Calculated properties

the aqueous equilibrium [TiO(H2O)5]²⁺ + HSO4⁻ + H⁺ ⇌ [Ti(SO4)(H2O)5]²⁺ + H2O, ligand, in any protonation state: sulfate; ωB97M-V/C-PCM//B3LYP-D4 with no outer waters and a literature proton hydration energy (remark: not checked against measurements, and ωB97M-V/SMD's mean absolute error on binding constants is 8.1 log units); log K at 25 °C: -17.4
fluorine-doped silicate glass (SiOF) with 7 at% F (Si₃₆F₈O₆₈ supercell), reaction Si-O + H2 → Si-H + H-O of one molecule with one Si-O bond, scission of one 1.63 Å bond chosen for its low-energy product, with 4 O around the attacked silicon and 2 Si subtending 123° at the leaving oxygen; r2SCAN+rVV10 (remark: barely checked against measurements; the glass is a bond-switching model; probably about 0.2 eV too low, to judge by coupled cluster on molecules); energy of the activated complex relative to the free gas and the bare glass: 2.24 eV; barrier height from the molecule's lowest-energy configuration adjacent to the bond: 2.26 eV
the gas-phase reaction InH2(SH) → InH + H2S; PBE0-D3(BJ) (remark: not checked against measurements); enthalpy change of the reaction at 298 K: 101.3 kJ/mol; reaction entropy at 298 K and 1 bar: 123 J/(mol K)
breaking of the Si–H bond in Si(OH)₃-H by aqueous HF₂⁻, plus 3 explicit H2O, etchant conc. 1 M, proceeding associatively; r2SCAN-D4/SMD//B3LYP-D4 (remark: this method missed its lab check; the change with temperature is unreliable); log10 of the reaction rate per bond in 1/s from the Eyring equation at 80 °C with 1 M etchant: 5.9
4H-carborundum, point defect Naᵢ; DD-RSH-CAM + a hydrogenic model with r2SCAN's band mass (remark: a lower state may be missing; this method missed its lab check); (1+/0) charge transition level above the VBM: 3.29 eV; (1+/0) charge transition level below the CBM: 0.05 eV
metallic rhodium(335) [Fm-3m], miscut from (111), without reconstruction; LDA on rescaled PBEsol geometries (remark: not checked against measurements); electron work function: 5.31 eV [experimental value: Rh (Fm-3m): work function = 5.03 eV (photoelectric)]
a free-standing (110) film of 5 cation layers cut from zinc blende (F-43m) GaN, indexed on a 4.5 × 4.5 × 4.5 Å cell, bare; r2SCAN+rVV10 (remark: not checked against measurements; the k-mesh can miss a band edge); χ (bulk CBM, two-surface average): 4.15 eV
a-In–Ga–Zn–O with cation ratio In:Ga:Zn = 5:1:6, O atom (neighbours In at 2.11 Å (which has 5 O), In at 2.24 Å (6 O), In at 2.25 Å (5 O), In at 2.26 Å (5 O); 3.46 Å from the defect) at interstitial H (charge -1; as H on metal; nearest metals In at 1.9 Å, In at 2.0 Å, In at 2.2 Å, Zn at 2.9 Å and In at 3.5 Å); LAK on r2SCAN geometries (remark: such values missed their lab check; a learned potential made the glass; usually not the lowest form at this charge; includes a lasting rearrangement of the glass); electric quadrupole coupling constant C_Q of the O-17 nucleus: -2.02 MHz; quadrupolar asymmetry: 0.85
WOCl4 adsorbed on bare α-Al2O3(0001), coverage 0.73 per nm², reacted: split into WOCl2 (on Al and O) and 2 × Cl (on Al), 2 W-Cl bonds opened; HSE06-D3//r2SCAN+rVV10 (remark: not checked against measurements; other products may be lower); reactive adsorption energy relative to the gas-phase molecule (negative = exothermic): -3.44 eV
a-SiO₂ (4.1 OH/nm²), reaction [C4H10O3P]* + Mo(CO)6 → [C4H10O3P]Mo(CO)5* + CO at a full inhibitor layer of butylphosphonic acid (bound by BuPO3H2 + OH* → PC4H10O3* + H2O; 3.4 per nm²), less one molecule per cell,, cell footprint 1.45 nm²; HSE06-D3(BJ)//r2SCAN+rVV10 (remark: not checked against measurements; an unconfirmed saddle; one patch of a glass that a learned potential made; the slab has a lower form); apparent barrier (transition state vs. separated reactants): 0.39 eV; ΔE‡ (from the adsorbed state): 1.29 eV
a-In–Ga–Zn–O with cation ratio In:Ga:Zn = 4:2:3, O atom (neighbours Ga at 1.86 Å (which has 4 O), In at 2.10 Å (6 O), In at 2.11 Å (6 O)), defect-free melt-quenched model 3, after rearrangement to a lower-energy configuration, 1 eV broadening, energies calibrated against the measured peak of ZnO; r2SCAN with a full core hole (remark: not checked against measurements; a learned potential made the glass); X-ray absorption cross-section σ at O K-edge peak 1 of 3: 0.94 Mb; O K-edge absorption cross section at the 2nd of 3 peaks: 0.75 Mb; oxygen K-edge X-ray absorption cross section at peak 3 of 3: 0.92 Mb
product complex of the gas-phase reaction Si(CH3)2(N(CH3)2)2 + Si(OH)2(OSiH3)2 → Si(CH3)2(N(CH3)2)(OSi(OH)(OSiH3)2) + HN(CH3)2, singlet; second reactant: a molecular model of a geminal silanol; surface modeled: silica; ωB97M-V//ωB97X-D3(BJ) (remark: not checked against measurements); H_rel (298 K, separated reactants as zero): -125.8 kJ/mol